DFT results

crystal  space group  case  theory  remark  result
B2 C8 Hg1 N8  P-3m1, no. 164  -  LDA  doubtful  hole mass (harmonic mean over directions) 5.114 m_e
ordered NiSn0.25Si0.75  Cmm2, no. 35  -  HSE06  -  energy of formation -0.26 eV/atom
Bi1 Lu1 Zr1  P4/nmm, no. 129  -  WC  -  volume 25.1 Å³/atom
L12 UAl3  -  +2.25% [001] uniaxial strain, lateral dimensions fixed  LDA  not the ground state  net moment 0.53 μB/atom
C1 In1 S1 Sc1  P2/m, no. 10  +1% [001] uniaxial strain  r²SCAN  -  longest distance from S to its first shell of neighbours 2.824 Å; mean transverse strain -0.258 %
Hf2 N1 Sc1  P6_3/mmc, no. 194  -  PBEsol  -  energy of formation -0.98 eV/atom
Se4 Si1 Y5  I4/m, no. 87  -  r²SCAN  -  volume 24.3 Å³/atom
B4 Cr3  Immm, no. 71  -0.8% [001] uniaxial strain  PBEsol  -  density of states within about 0.2 eV of the Fermi level 0.651 states/eV per atom; energy relative to the unstrained cell 0.935 meV/atom; uniaxial stress, positive in tension -4.652 GPa
Be8 Hf1 Ta3  Fmmm, no. 69  -  r²SCAN  -  volume 11.7 Å³/atom
Ba2SrPbTe4  P2/m  on the lattice of Ba2SrCaTe4  r²SCAN  -  bulk modulus 37 GPa
Hg5 Mg1 Se6  R32, no. 155  -  MACE-MPA-0 (machine-learned potential)  -  energy of formation -0.29 eV/atom
Ag1 Li2 Sr1  Cmcm, no. 63  -  PET-OMat-S (machine-learned potential)  without LO-TO splitting  top optical phonon 309 cm-1
Ni4 Rh1 Ta1  F-43m, no. 216  -  PBEsol  -  bulk modulus 263 GPa
Ba2IrAu  R3m  -  r²SCAN  -  density of states within about 0.2 eV of the Fermi level 0.663 states/eV per atom; mean Fermi velocity 2.275 10⁵ m/s
HfZrMoS6  P-31m  -  vdW-DF-cx  -  calculated band gap 0.00 eV
Fe2 Mn1  Immm, no. 71  -  r²SCAN  not the ground state  density of states within about 0.2 eV of the Fermi level 0.704 states/eV per atom; mean Fermi velocity 3.921 10⁵ m/s; spin polarisation near the Fermi level -58.40 %; largest spin moment on one atom 3.619 μB